[DFT (r2SCAN)] L12 Pd3Au in Pm-3m, No. 221 (remark: doubtful: it includes the strain energy of another functional's geometry): mixing enthalpy (reference states: Pd and Au, both in space group Fm-3m) = -61.96 meV per atom